Simulation summary

| formula | case | method | remark | result |
|---|---|---|---|---|
| polar orthorhombic (Pca21) Hf0.5Zr0.5O2 with Er on 12.5% of the cation sites and compensating vacancies on 3.12% of the O sites | stress-free, one Hf14Zr14Er4O62 SQS, monodomain, 1 = long axis, 3 = polarization direction with fluorite as the nonpolar reference | r2SCAN+rVV10 | not checked against measurements | C11 341 GPa; C22 384 GPa; C33 388 GPa; C23 134 GPa; C13 118 GPa; C12 148 GPa |
| wurtzite-structure Al0.75Sc0.25N with 8.33% of its cation sites occupied by La | (0001) film, 0% biaxial strain, one Al32Sc12La4N48 SQS, single-domain | DFT (r2SCAN) | not checked against measurements | C11 270 GPa; C12 138 GPa; C13 116 GPa; C33 233 GPa; C44 83 GPa |
| polar orthorhombic (Pca21) HfO2 with Sc on 6.25% of the cation sites and compensating vacancies on 1.56% of the O sites | (111) thin film under +2% epitaxial strain, equal biaxial, one Hf30Sc2O63 SQS supercell, single-domain, Cartesian 1 along the longest lattice vector of the polar cell, 3 along +P with fluorite as the zero of polarization | r2SCAN+rVV10 | not checked against measurements | C11 318 GPa; C22 387 GPa; C33 391 GPa; C23 118 GPa; C13 84 GPa; C12 115 GPa |
| wurtzite AlN co-doped with In (12.5% of cation sites) and Gd (12.5% of cation sites) | stress-free, Al36In6Gd6N48 SQS supercell, one configuration, monodomain | DFT (LDA) | not checked against measurements | C11 303 GPa; C12 134 GPa; C13 118 GPa; C33 290 GPa; C44 84 GPa |